Relaxed structures from a DFT study of Cu at the Σ5 (001) twist grain boundary in fcc Ir

They can include metastable forms and reference structures, such as a clean host or a free molecule. Learned potentials proposed many of the starting structures, and made any amorphous part.

A bicrystal and its third vector (CuIr139), relaxed in r2SCAN:
140
Lattice="6.0794 6.0794 0.0007 -6.0794 6.0794 -0.0016 -1.2175 -2.4348 27.4265" pbc="T T T"
Ir 0.001 0.001 0.861
Ir 0.001 6.08 0.859
Ir -1.228 2.446 1.17
Ir 1.233 3.634 1.173
Ir -2.443 4.849 1.171
Ir 3.637 4.849 1.171
Ir -3.632 7.31 1.168
Ir 2.446 7.31 1.17
Ir -1.228 8.525 1.17
Ir 1.233 9.713 1.171
Ir 0.606 1.812 3.002
Ir -3.037 3.039 3.036
Ir 3.042 3.039 3.037
Ir -0.604 4.27 3.001
Ir -4.266 5.476 3.002
Ir 1.814 5.474 3.003
Ir -1.81 6.686 3
Ir 4.27 6.683 3.002
Ir 0.608 7.89 3.001
Ir -0.602 10.349 3.001
Ir 0.003 0 4.943
Ir -1.204 2.434 4.938
Ir 1.205 3.644 4.937
Ir -2.433 4.876 4.936
Ir 3.647 4.874 4.938
Ir 0.002 6.08 4.939
Ir -3.643 7.286 4.937
Ir 2.438 7.284 4.938
Ir -1.201 8.514 4.936
Ir 1.208 9.724 4.938
Ir 0.623 1.822 6.864
Ir -3.037 3.039 6.86
Ir 3.042 3.039 6.86
Ir -0.626 4.261 6.862
Ir -4.255 5.46 6.862
Ir 1.82 5.452 6.863
Ir -1.816 6.706 6.861
Ir 4.26 6.699 6.863
Ir 0.631 7.897 6.863
Ir -0.618 10.336 6.862
Ir 0.003 -0.001 8.787
Ir -1.199 2.432 8.786
Ir 1.21 3.647 8.783
Ir -2.43 4.871 8.783
Ir 3.65 4.877 8.786
Ir 0.002 6.079 8.773
Ir -3.644 7.281 8.785
Ir 2.435 7.286 8.783
Ir -1.204 8.511 8.782
Ir 1.205 9.726 8.786
Ir -1.802 0.609 10.723
Ir 0.614 1.802 10.725
Ir -3.037 3.039 10.683
Ir 3.043 3.039 10.682
Ir -0.608 4.264 10.716
Ir -4.272 5.468 10.723
Ir 1.818 5.468 10.716
Ir -1.813 6.689 10.714
Ir 0.614 7.892 10.716
Ir -0.607 10.353 10.723
Ir 1.234 3.626 12.54
Ir -2.449 4.848 12.541
Ir 2.455 7.309 12.541
Ir -1.228 8.531 12.539
Ir -1.214 2.453 12.56
Ir -4.86 3.625 12.56
Ir 3.628 4.861 12.563
Ir -3.623 7.296 12.56
Ir 0.004 6.076 12.845
Cu 0.004 -0.002 12.886
Ir -3.034 3.037 14.588
Ir 3.045 3.036 14.589
Ir -0.594 1.805 14.882
Ir -5.474 4.265 14.882
Ir 0.607 4.267 14.88
Ir -1.799 5.477 14.877
Ir 4.279 5.477 14.88
Ir -4.266 6.675 14.877
Ir 1.811 6.676 14.876
Ir -0.595 7.883 14.879
Ir 0.008 -0.001 16.742
Ir -2.427 1.222 16.705
Ir 1.236 2.426 16.705
Ir -1.218 3.642 16.706
Ir -3.645 4.848 16.704
Ir 2.437 4.853 16.709
Ir 0.008 6.079 16.749
Ir -2.429 7.297 16.708
Ir 1.232 8.508 16.71
Ir -1.222 9.724 16.702
Ir -1.832 -0.606 18.645
Ir -0.599 1.832 18.646
Ir -3.036 3.036 18.641
Ir 3.044 3.036 18.642
Ir -5.471 4.24 18.645
Ir 0.615 4.244 18.641
Ir -1.828 5.466 18.64
Ir 1.838 6.686 18.65
Ir -0.606 7.908 18.643
Ir -4.237 6.679 18.652
Ir 0.006 -0.01 20.576
Ir -2.42 1.221 20.568
Ir -4.866 2.421 20.57
Ir 1.214 2.42 20.568
Ir -1.211 3.65 20.563
Ir -3.642 4.86 20.567
Ir 2.438 4.86 20.571
Ir 0.007 6.069 20.576
Ir -2.421 7.3 20.569
Ir -1.213 9.73 20.56
Ir -1.816 -0.598 22.492
Ir -0.604 1.811 22.492
Ir -3.047 3.04 22.487
Ir 3.032 3.04 22.487
Ir -5.455 4.249 22.491
Ir 0.625 4.249 22.492
Ir -1.816 5.479 22.491
Ir -4.25 6.683 22.496
Ir 1.829 6.685 22.497
Ir -0.606 7.889 22.492
Ir 0.015 -0.003 24.432
Ir -2.441 1.213 24.43
Ir -4.857 2.42 24.428
Ir 1.221 2.42 24.43
Ir -1.214 3.642 24.386
Ir -3.642 4.872 24.429
Ir 2.438 4.87 24.429
Ir 0.016 6.077 24.433
Ir -2.441 7.294 24.427
Ir -1.213 9.722 24.385
Ir -1.808 -0.626 26.259
Ir -0.615 1.836 26.26
Ir -3.019 3.049 26.262
Ir 3.061 3.049 26.262
Ir -5.487 4.24 26.259
Ir 0.595 4.24 26.261
Ir -1.808 5.453 26.258
Ir -0.615 7.916 26.259
Ir -4.253 6.684 26.56
Ir 1.827 6.685 26.562

A bicrystal and its third vector (CuIr69), relaxed in r2SCAN:
70
Lattice="6.0794 0 0.002 0 6.0794 -0.001 -1.2138 -2.4372 27.4143" pbc="T T T"
Ir 0.004 0.001 0.862
Ir 2.45 1.231 1.173
Ir 4.855 2.448 1.174
Ir 1.236 3.635 1.175
Ir 3.64 4.85 1.174
Ir 4.273 0.606 3.004
Ir 0.61 1.812 3.004
Ir 3.046 3.041 3.038
Ir 5.481 4.271 3.005
Ir 1.818 5.477 3.006
Ir 0.006 0.001 4.943
Ir 2.441 1.207 4.941
Ir 4.88 2.436 4.941
Ir 1.21 3.645 4.941
Ir 3.651 4.876 4.94
Ir 4.267 0.626 6.867
Ir 0.633 1.821 6.868
Ir 3.047 3.04 6.86
Ir 5.46 4.26 6.868
Ir 1.826 5.455 6.867
Ir 0.007 0 8.78
Ir 2.438 1.206 8.786
Ir 4.881 2.431 8.787
Ir 1.212 3.65 8.786
Ir 3.656 4.875 8.786
Ir 1.817 -0.615 10.72
Ir 4.277 0.615 10.72
Ir 0.622 1.808 10.72
Ir 3.047 3.04 10.685
Ir 5.472 4.271 10.722
Ir 2.468 1.218 12.552
Ir 4.87 2.46 12.551
Ir 1.224 3.619 12.552
Ir 3.625 4.863 12.554
Cu 0.008 -0.002 12.879
Ir 3.051 3.035 14.593
Ir 4.285 -0.609 14.872
Ir 1.816 0.595 14.868
Ir -0.593 1.8 14.872
Ir 0.613 4.263 14.873
Ir 2.441 -1.232 16.697
Ir 0.013 -0.004 16.732
Ir 3.655 1.215 16.697
Ir 1.237 2.423 16.697
Ir 4.865 3.639 16.695
Ir 4.255 -0.616 18.633
Ir 1.844 0.601 18.641
Ir -0.6 1.825 18.634
Ir 3.049 3.032 18.635
Ir 0.619 4.239 18.633
Ir 2.443 -1.223 20.56
Ir 0.011 -0.014 20.566
Ir 3.662 1.217 20.561
Ir 1.218 2.417 20.561
Ir 4.872 3.646 20.553
Ir 0.629 -1.834 22.482
Ir 4.269 -0.603 22.482
Ir 1.834 0.6 22.487
Ir -0.6 1.806 22.481
Ir 3.038 3.035 22.479
Ir 2.443 -1.213 24.42
Ir 0.021 -0.007 24.422
Ir 3.644 1.209 24.421
Ir 1.227 2.416 24.42
Ir 4.871 3.638 24.376
Ir 0.6 -1.842 26.251
Ir 4.278 -0.631 26.25
Ir -0.609 1.832 26.25
Ir 3.066 3.045 26.253
Ir 1.832 0.6 26.552
